amorphous In-Ga oxide (In:Ga = 2:1), In atom (bonded to 5 O; 3.88 Å from the defect) at an O vacancy (charge +2; the missing O was bonded to 2 In and 1 Ga; nearest metals Ga at 2.0 Å, In at 2.0 Å, In at 2.5 Å, In at 3.4 Å and In at 3.4 Å) by LAK on r²SCAN geometries (remark: such values missed their lab check, which had only other elements; a learned potential made the glass) -> quadrupole coupling C_Q of ¹¹⁵In 322 MHz
a-InGaZnO (In:Ga:Zn = 4:1:1), In atom (with a share of the trapped electrons; neighbours O at 2.10, 2.12, 2.17 and 2.63 Å; nearest metal In at 2.95 Å; 3.96 Å from the defect) at interstitial H (charge -1; as a hydroxyl; nearest metals In at 2.5 Å, In at 2.7 Å, In at 2.8 Å, In at 3.2 Å and In at 3.3 Å) by DFT-r2SCAN (remark: such values missed their lab check, which had only other elements; a learned potential made the glass; metals trap two of the electrons, and in HSE06 such forms are almost never as stable as charge +1; includes a lasting rearrangement of the glass) -> quadrupole coupling C_Q of ¹¹⁵In 182 MHz, field-gradient asymmetry η 0.32
amorphous indium-zinc oxide (1:1 In:Zn), In atom (bonded to 4 O; 3.84 Å from the defect) at an O vacancy with one H 2.0 Å away (charge -1; as H on metal; the missing O was bonded to 3 In and 1 Zn; the metals nearest to the vacant site are Zn at 1.5 Å, In at 2.0 Å, In at 2.3 Å, In at 2.8 Å and In at 3.0 Å) by DFT-r2SCAN (remark: such values missed their lab check, which had only other elements; a learned potential made the glass; it may ionize in a larger cell; metals trap two of the electrons, and in HSE06 such forms are almost never as stable as charge +1) -> quadrupole coupling C_Q of ¹¹⁵In 318 MHz, field-gradient asymmetry η 0.48
amorphous indium-gallium oxide (3:1 In:Ga), In atom (bonded to 5 O at 2.05 to 2.22 Å), pristine, quenched model 8 by LAK on r²SCAN geometries (remark: such values missed their lab check, which had only other elements; a learned potential made the glass) -> quadrupole coupling C_Q of ¹¹⁵In -198 MHz
amorphous In-Ga-Zn oxide (In:Ga:Zn = 1:1:4), In atom (bonded to 5 O; to 6 O without the defect; 3.01 Å from the defect) at an O vacancy holding one H (charge +1; as H on metal; the missing O was bonded to 2 In and 2 Zn; nearest metals In at 1.9 Å, Zn at 2.0 Å, Zn at 2.2 Å, In at 3.0 Å and Ga at 3.0 Å) by LAK on r²SCAN geometries (remark: such values missed their lab check, which had only other elements; a learned potential made the glass) -> quadrupole coupling C_Q of ¹¹⁵In 210 MHz
a-InGaZnO (In:Ga:Zn = 10:1:1), In atom (bonded to 6 O at 2.10 to 2.41 Å), pristine, quenched model 5 by LAK on r²SCAN geometries (remark: such values missed their lab check, which had only other elements; a learned potential made the glass) -> quadrupole coupling C_Q of ¹¹⁵In 226 MHz
amorphous InGaZnO4 (cooled at 3 K/ps), In atom (bonded to 5 O; to 6 O without the defect; 2.40 Å from the defect) at an O vacancy (charge +2; the missing O was bonded to 2 In, 1 Ga and 1 Zn; nearest metals Zn at 2.3 Å, Ga at 2.3 Å, In at 2.4 Å, In at 2.4 Å and Zn at 3.7 Å) by HSE06 on r²SCAN geometries (remark: such values missed their lab check, which had only other elements; a learned potential made the glass) -> quadrupole coupling C_Q of ¹¹⁵In -176 MHz
amorphous indium-gallium oxide (1:2 In:Ga), In atom (bonded to 6 O at 2.09 to 2.26 Å), pristine, quenched model 6 by r²SCAN with semicore states (remark: such values missed their lab check, which had only other elements; a learned potential made the glass) -> quadrupole coupling C_Q of ¹¹⁵In 170 MHz
amorphous In-Zn oxide (In:Zn = 2:1), In atom (bonded to 5 O at 2.07 to 2.20 Å), defect-free, quenched sample 4 by r²SCAN with semicore states (remark: such values missed their lab check, which had only other elements; a learned potential made the glass) -> quadrupole coupling C_Q of ¹¹⁵In 214 MHz
amorphous indium-zinc oxide (5:1 In:Zn), In atom (bonded to 5 O and 1 H; to 5 O without the defect; 2.40 Å from the defect) at an O vacancy holding one H (charge +1; as H on metal; the missing O was bonded to 4 In; nearest metals In at 2.1 Å, In at 2.2 Å, In at 2.2 Å, In at 2.4 Å and In at 3.8 Å) by DFT-r2SCAN (remark: such values missed their lab check, which had only other elements; a learned potential made the glass; includes a lasting rearrangement of the glass) -> quadrupole coupling C_Q of ¹¹⁵In 368 MHz, field-gradient asymmetry η 0.87
a-InGaZnO (In:Ga:Zn = 2:1:1), In atom (bonded to 5 O; 3.80 Å from the defect) at an O vacancy holding one H (charge -1; as H on metal; the missing O was bonded to 2 In and 1 Ga; nearest metals In at 2.0 Å, In at 2.1 Å, Ga at 2.1 Å, Zn at 2.7 Å and Zn at 3.2 Å) by DFT-r2SCAN (remark: such values missed their lab check, which had only other elements; a learned potential made the glass; it may ionize in a larger cell; metals trap two of the electrons, and in HSE06 such forms are almost never as stable as charge +1; the sign means little, as η is near 1) -> quadrupole coupling C_Q of ¹¹⁵In -300 MHz, field-gradient asymmetry η 0.90
a-InGaZnO (In:Ga:Zn = 3:1:2), In atom (bonded to 6 O; 2.81 Å from the defect) at interstitial H (charge -1; as H on metal; nearest metals Zn at 1.7 Å, In at 1.9 Å, In at 2.2 Å, In at 2.8 Å and In at 3.2 Å) by LAK on r²SCAN geometries (remark: such values missed their lab check, which had only other elements; a learned potential made the glass; usually not the lowest form at this charge) -> quadrupole coupling C_Q of ¹¹⁵In -141 MHz
In2O3 (amorphous), In atom (bonded to 6 O at 2.12 to 2.34 Å), pristine, quenched model 7 by LAK on r²SCAN geometries (remark: such values missed their lab check, which had only other elements; a learned potential made the glass) -> quadrupole coupling C_Q of ¹¹⁵In 150 MHz
amorphous indium-zinc oxide (1:2 In:Zn), In atom (bonded to 5 O at 2.06 to 2.53 Å), pristine, quenched model 7 by r²SCAN with semicore states (remark: such values missed their lab check, which had only other elements; a learned potential made the glass; the sign means little, as η is near 1) -> quadrupole coupling C_Q of ¹¹⁵In 218 MHz
a-InGaZnO (In:Ga:Zn = 2:1:3), In atom (bonded to 5 O; 2.88 Å from the defect) at interstitial H (charge +1; as a hydroxyl; nearest metals Zn at 2.3 Å, Ga at 2.5 Å, Ga at 2.6 Å, In at 2.6 Å and In at 2.9 Å) by HSE06 on r²SCAN geometries (remark: such values missed their lab check, which had only other elements; a learned potential made the glass) -> quadrupole coupling C_Q of ¹¹⁵In 96 MHz
amorphous indium-gallium oxide (1:1 In:Ga), In atom (bonded to 5 O and 1 H; to 5 O without the defect; 2.02 Å from the defect) at interstitial H (charge -1; as H on metal; nearest metals In at 1.8 Å, In at 2.0 Å, Ga at 3.1 Å, Ga at 3.5 Å and Ga at 3.7 Å) by HSE06 on r²SCAN geometries (remark: such values missed their lab check, which had only other elements; a learned potential made the glass; usually not the lowest form at this charge) -> quadrupole coupling C_Q of ¹¹⁵In 236 MHz
a-InGaZnO (In:Ga:Zn = 3:1:1), In atom (bonded to 5 O; 3.17 Å from the defect) at an O vacancy holding one H (charge -1; as H on metal; the missing O was bonded to 3 In and 1 Ga; nearest metals Ga at 1.6 Å, In at 1.8 Å, In at 2.3 Å, In at 2.7 Å and In at 3.4 Å) by DFT-r2SCAN (remark: such values missed their lab check, which had only other elements; a learned potential made the glass; metals trap two of the electrons, and in HSE06 such forms are almost never as stable as charge +1) -> quadrupole coupling C_Q of ¹¹⁵In 203 MHz, field-gradient asymmetry η 0.77
a-InGaZnO (In:Ga:Zn = 5:1:6), In atom (with a share of the trapped electrons; neighbours O at 2.13, 2.24, 2.32 and 2.38 Å; nearest metal In at 2.84 Å; 3.28 Å from the defect) at interstitial H (charge -1; as a hydroxyl; nearest metals In at 2.7 Å, Zn at 2.7 Å, Ga at 2.8 Å, Zn at 2.8 Å and Zn at 3.3 Å) by HSE06 on r²SCAN geometries (remark: such values missed their lab check, which had only other elements; a learned potential made the glass; it may ionize in a larger cell; metals trap two of the electrons, and in HSE06 such forms are almost never as stable as charge +1) -> quadrupole coupling C_Q of ¹¹⁵In -326 MHz, field-gradient asymmetry η 0.42
amorphous indium-gallium oxide (1:5 In:Ga), In atom (bonded to 5 O; 3.82 Å from the defect) at interstitial H (charge -1; as H on metal; nearest metals In at 1.8 Å, In at 2.0 Å, Ga at 2.8 Å, Ga at 2.8 Å and In at 3.2 Å) by DFT-r2SCAN (remark: such values missed their lab check, which had only other elements; a learned potential made the glass; usually not the lowest form at this charge; includes a lasting rearrangement of the glass) -> quadrupole coupling C_Q of ¹¹⁵In 79 MHz, field-gradient asymmetry η 0.46
amorphous In-Ga-Zn oxide (In:Ga:Zn = 2:3:1), In atom (bonded to 5 O at 2.11 to 2.19 Å), defect-free, quenched sample 6 by LAK on r²SCAN geometries (remark: such values missed their lab check, which had only other elements; a learned potential made the glass) -> quadrupole coupling C_Q of ¹¹⁵In 312 MHz
a-InGaZnO (In:Ga:Zn = 3:2:1), In atom (with a share of the trapped electrons; neighbours O at 2.08, 2.13, 2.16 and 2.19 Å; nearest metal In at 2.90 Å; 4.51 Å from the defect) at interstitial H (charge -1; as a hydroxyl; nearest metals Ga at 2.4 Å, In at 2.5 Å, In at 2.8 Å, In at 3.0 Å and In at 3.6 Å) by DFT-r2SCAN (remark: such values missed their lab check, which had only other elements; a learned potential made the glass; it may ionize in a larger cell; metals trap two of the electrons, and in HSE06 such forms are almost never as stable as charge +1) -> quadrupole coupling C_Q of ¹¹⁵In 121 MHz, field-gradient asymmetry η 0.46
a-InGaZnO (In:Ga:Zn = 4:2:3), In atom (bonded to 6 O; 3.73 Å from the defect) at an O vacancy holding one H (charge -1; as H on metal; the missing O was bonded to 3 In and 1 Zn; nearest metals In at 2.0 Å, In at 2.0 Å, Zn at 2.3 Å, In at 2.7 Å and Zn at 3.2 Å) by DFT-r2SCAN (remark: such values missed their lab check, which had only other elements; a learned potential made the glass; it may ionize in a larger cell; metals trap two of the electrons, and in HSE06 such forms are almost never as stable as charge +1) -> quadrupole coupling C_Q of ¹¹⁵In -206 MHz, field-gradient asymmetry η 0.12